First-principles data

Crystal, Symmetry, Functional, Cell length a [angstrom], Unit cell dimension c [angstrom]
GaNO4, I-4, PBEsol, 4.535, 6.457